Within PET-OMat-S (machine-learned potential), FePt2 in P-62m is found to have an energy of formation of -0.2 eV per atom.
Al substituting for Ti in TiS2 (titanium disulfide) in I41/amd (1 in 8) was studied in DFT-HSE06, where its substitution energy equals 2.5 eV.
Within DFT-HSE06, a TaGeSb(100) slab in P4/nmm (7.4 Å film) is found to have a density of states within about 0.2 eV of the Fermi level of 0.616 states/eV per atom.
Within DFT-PBEsol, BaEuCu2Ga4 in Amm2 is found to have an energy of mixing from BaCuGa2 and EuCuGa2 in the Cmcm structure of 33.23 meV/atom, a Poisson's ratio (Hill average) of 0.300, a longitudinal speed of sound in a polycrystal of 3.619 km/s, a transverse speed of sound in a polycrystal of 1.933 km/s and an elastic Debye temperature of 234.5 K.
Within r2SCAN+D3(BJ), a neutral Al antisite on the Mg site (next to 12 Mg) in Mg14CuAl in P-6m2 (48-atom cell, from the pure elements) is found to have a defect formation energy of -0.1 eV.
Within PET-OMat-S+D3(BJ) (machine-learned potential), InGa4P4As in R3m is found to have a bulk modulus of 74 GPa.
Within r2SCAN+SOC, PdZn5 in Cmmm is found to have a calculated band gap of 0.0 eV.
Within rVV10, a sheet of Sb2AsS2 in C2/m (3 layers) is found to have an ionization potential of 4.5 eV.
Cd substituting for Ga (site 1 of 5) in ZnIn4Ga5 in P1 (1 in 15) was studied in DFT-r2SCAN, where its density of states within about 0.4 eV of the Fermi level equals 0.380 states/eV per atom.
Within HSE06+D3(BJ), Mg2SeIBr in C2/m is found to have a calculated band gap of 3.7 eV.
Within DFT (LDA), ScTi3 in Pmmn is found to have a density of states within about 0.2 eV of the Fermi level of 1.092 states/eV per atom.
a Li2CaAg2As2(10-11) slab in R-3m (11.2 Å film) was studied in SCAN+rVV10 (remark: doubtful: it includes the strain energy of another functional's geometry), where its surface energy equals 1.0 J/m².